Simulation summary

* gaseous Fe(chd)(CO)2, name: dicarbonyl(1,3-cyclohexadiene)iron: binary-encounter-Bethe (BEB) theory on Hartree-Fock orbitals with an ωB97M-V threshold (remark: not checked against measurements; its ionization threshold is unsure; Hartree-Fock's electronic state may differ from DFT's; a ground state's spin is unsure) total electron-impact ionization cross section at 50 eV 19.2 Å², total electron-impact ionization cross section at 70 eV 21.1 Å², total electron-impact ionization cross section at 100 eV 21.3 Å², total electron-impact ionization cross section at 200 eV 18.0 Å², total electron-impact ionization cross section at 500 eV 11.1 Å², total electron-impact ionization cross section at 1000 eV 6.89 Å²